Computed values

We ran HSE06 on r²SCAN geometries on an O atom (bonded to 1 In, 1 Ga and 1 Zn; 2.85 Å from the defect) at interstitial H (charge -1; as H on metal; nearest metals Zn at 1.8 Å, In at 2.0 Å, Zn at 2.1 Å, Ga at 3.1 Å and Ga at 3.4 Å) in amorphous InGaZnO4 cooled from the melt at 3 K/ps (remark: such values missed their lab check; a learned potential made the glass; usually not the lowest form at this charge; includes a lasting rearrangement of the glass) and found that its quadrupole coupling C_Q of ¹⁷O is -4.19 MHz.

We ran HSE06 on r²SCAN geometries on an O atom (bonded to 2 In and 2 Zn; 2.55 Å from the defect) at interstitial H (charge -1; as a hydroxyl; nearest metals Zn at 2.3 Å, Zn at 2.5 Å, Zn at 2.6 Å, In at 2.9 Å and Zn at 2.9 Å) in amorphous In-Ga-Zn oxide (In:Ga:Zn = 1:1:2) (remark: such values missed their lab check; a learned potential made the glass; it may ionize in a larger cell; metals trap two of the electrons, and in HSE06 such forms are almost never as stable as charge +1; includes a lasting rearrangement of the glass) and found that its quadrupole coupling C_Q of ¹⁷O is -3.16 MHz.

We ran HSE06 on r²SCAN geometries on an O atom (bonded to 3 Ga at 1.84 to 1.88 Å) in amorphous GaZnO_x (Ga/Zn = 2/1) (defect-free, quenched sample 2) (remark: such values missed their lab check; a learned potential made the glass) and found that its quadrupole coupling C_Q of ¹⁷O is 5.93 MHz.

When an O atom (bonded to 1 In and 3 Zn; 3.91 Å from the defect) at an O vacancy (charge +2; the missing O was bonded to 2 In and 2 Zn; nearest metals In at 2.2 Å, Zn at 2.3 Å, Zn at 2.4 Å, In at 2.5 Å and In at 3.4 Å) in amorphous In-Ga-Zn oxide (In:Ga:Zn = 4:2:3) is calculated with HSE06 on r²SCAN geometries (remark: such values missed their lab check; a learned potential made the glass), the quadrupole coupling C_Q of ¹⁷O is -3.49 MHz.

When an O atom (bonded to 2 In and 2 Ga at 1.90 to 2.33 Å) in amorphous In-Ga-Zn oxide (In:Ga:Zn = 2:2:1) (defect-free, quenched sample 1) is calculated with LAK on r²SCAN geometries (remark: such values missed their lab check; a learned potential made the glass), the quadrupole coupling C_Q of ¹⁷O is -1.76 MHz.

We ran DFT-r2SCAN on an O atom (bonded to 3 In at 2.09 to 2.15 Å) (the lower in coupling of 2 such) in In2O3 (amorphous) (defect-free, quenched sample 2) (remark: such values missed their lab check; a learned potential made the glass) and found that its quadrupole coupling C_Q of ¹⁷O is 3.77 MHz and its field-gradient asymmetry η is 0.79.

When an O atom (bonded to 2 In and 1 Zn; 2.82 Å from the defect) at an O vacancy (charge 0; the missing O was bonded to 4 Zn; nearest metals Zn at 1.5 Å, Zn at 1.9 Å, Zn at 2.2 Å, Zn at 2.3 Å and Zn at 3.3 Å) in amorphous InZnO_x (In/Zn = 1/3) is calculated with HSE06 on r²SCAN geometries (remark: such values missed their lab check; a learned potential made the glass; includes a lasting rearrangement of the glass), the quadrupole coupling C_Q of ¹⁷O is 4.11 MHz.

We ran DFT-r2SCAN on an O atom (bonded to 3 Ga; 2.55 Å from the defect) at interstitial H (charge +1; as a hydroxyl; nearest metals Ga at 2.4 Å, Ga at 2.6 Å, Ga at 2.6 Å, Ga at 3.1 Å and Ga at 3.4 Å) in Ga2O3 (amorphous) (remark: such values missed their lab check; a learned potential made the glass; includes a lasting rearrangement of the glass) and found that its quadrupole coupling C_Q of ¹⁷O is 5.11 MHz and its field-gradient asymmetry η is 0.40.